Calculated properties

1. β-Si₃N₄(101̄0) surface, modified from bare by replacing 2 N with 3 O (0.8 nm⁻²), recoil ejection of Si from the surface, Si launched straight out along the surface normal, 3×Si-N + 1×Si-O bonds, 2.20 Å under the highest atom, A = 1.32 nm², T = 0 K: r2SCAN molecular dynamics (remark: not checked against measurements) estimated outward kinetic energy of the ejected Si atom after a recoil of 22.26 eV 0.74 eV, estimated outward kinetic energy of the ejected Si atom after a recoil of 23.89 eV 2.89 eV